Calculated properties

With DFT-PBEsol, we obtain for ordered Sr0.5Ca0.5RuO3 (P4/mmm) a magnetic moment per atom of 0.36 Bohr magnetons per atom.